Computed values

## La2V2B3 in C2/m
PET-OMat-S (machine-learned potential) results
mean atomic volume: 18.3 Å^3/atom

## Cd3Be2Se4Te in R3m, +2% uniaxial strain along [0001]
PET-OMat-S (machine-learned potential) results
mean atomic volume: 26.0 Å^3/atom